Computed values

hexagonal perovskite Ta$_{4}$Ba$_{5}$O$_{15}$, -0.8% uniaxial strain along [1-100]; PET-OMat-S (machine-learned potential) (remark: without LO-TO splitting); top zone-centre optical mode: 833 cm^-1
CuZrHf (I4mm); DFT (r2SCAN); in-plane ρ$_{0}$ × λ (⊥ c): 15.23 10⁻¹⁶ Ω m²; ρλ product along [001]: 28.88 10⁻¹⁶ Ω m²
SnMo$_{4}$GeC$_{2}$ (P-6m2), on the lattice of Mo4AlGeC2; DFT (r2SCAN); electronic DOS in a window of about ±0.2 eV centered on the Fermi energy: 0.537 states/eV per atom
SrZrSi2O7 (C2); DFT (r2SCAN); E$_{f}$: -3.3 eV atom⁻¹
Pb3SnSTe3 (R3m), +2% uniaxial strain along [0001], other dimensions held; r2SCAN+rVV10; E$_{strain}$: 2.233 meV atom⁻¹; applied uniaxial stress (σ > 0 for tension): 1.000 GPa
Zn$_{3}$CdO$_{4}$ (R-3m); DFT (PBEsol) (remark: without LO-TO splitting); top zone-centre optical mode: 501 cm^-1
CuPS$_{3}$ (P4$_{2}$/mnm), at 6 GPa; r2SCAN+D4; minimum optical phonon frequency ω$_{min}$ at the Γ point (imaginary modes negative): 49.59 cm^-1; ε$_{∞}$ (isotropic average): 7.761; orientationally averaged refractive index in the long-wavelength limit: 2.786
AlCuSSe (I2$_{1}$2$_{1}$2$_{1}$); DFT (r2SCAN); crystal density: 4.202 g/cm^3; mean NN distance: 2.312 Å; unit-cell edge length a: 5.434 Å; lattice parameter b: 5.445 Å; c-axis lattice parameter: 10.77 Å; mean Cu-site bond distance (CN = 4): 2.366 Å
AcCsTeSe (R3m), +1% uniaxial strain along [11-20]; DFT (r2SCAN) (remark: without LO-TO splitting); top zone-centre optical mode: 131 cm^-1
CaZnGa4O8 (F-43m); PET-MAD-S 1.6 (machine-learned potential); bulk modulus B: 172 GPa
ZnCuAg$_{2}$ (C2/m); DFT (PBEsol) (remark: without LO-TO splitting); top zone-centre optical mode: 208 cm^-1
Ag2HSeI (P21/m); DFT (PBEsol) (remark: without LO-TO splitting); top zone-centre optical mode: 2229 cm^-1
GePTe$_{3}$ (R-3), -3% biaxial strain in the (0001) plane; r2SCAN+D3(BJ) (remark: doubtful: it relaxed to a cell whose proportions differ from the given one's by over 8%); minimum optical phonon frequency ω$_{min}$ at the Γ point (imaginary modes negative): 19.12 cm^-1
WTaSi$_{2}$C$_{4}$ (P3m1); DFT (PBEsol); E$_{f}$: 0.1 eV atom⁻¹
SnSc$_{2}$MgO$_{6}$ (R3), at 12 GPa; DFT (PBEsol); V/N: 11 Å3/atom
CaFe2Si2 (I4/mmm), -1% uniaxial strain along [100]; hybrid DFT (HSE06) (remark: doubtful); minimum optical phonon frequency ω$_{min}$ at the Γ point (imaginary modes negative): 141.8 cm^-1
CuRbCl$_{2}$ (P4/nmm); hybrid DFT (HSE06); E$_{f}$: -1.3 eV atom⁻¹
B$_{4}$PAs$_{2}$Sb (Pmm2); PET-MAD-S 1.6 (machine-learned potential); minimum optical phonon frequency ω$_{min}$ at the Γ point (imaginary modes negative): 136.8 cm^-1; average lattice thermal conductivity at room temperature: 163.3 W m⁻¹ K⁻¹; orientation-averaged phonon thermal conductivity at room temperature for isotopically pure material: 180.8 W m⁻¹ K⁻¹
TiTa$_{2}$C$_{3}$ (I4/mmm); DFT (r2SCAN); bulk modulus B: 313 GPa
KS (Immm); M06-SX; computed band gap E$_{g}$: 2.7 eV
InGa$_{3}$As$_{2}$Sb$_{2}$ (Pmm2); mBEEF; computed band gap E$_{g}$: 0.0 eV
Nb$_{2}$Se$_{3}$Te (P-6m2); HSE06+D3(BJ); V/N: 21 Å3/atom
RuNb$_{3}$ (Fm-3m), at 10 GPa; DFT (PBEsol); computed band gap E$_{g}$: 0.0 eV
Al$_{4}$TaHf (F-43m); DFT (r2SCAN); electronic DOS in a window of about ±0.2 eV centered on the Fermi energy: 0.427 states/eV per atom; ħω_p (directional average): 4.312 eV; orientation-averaged ρλ product: 16.04 10⁻¹⁶ Ω m²